Simulation summary

Formula	Symmetry	Method	Result
FeMnS<sub>3</sub>	No. 11	DFT-r2SCAN	magnetic moment per atom 0.85 μ_B/atom
RbKAgSb	No. 187	DFT-HSE06	computed min. direct gap 0.287 eV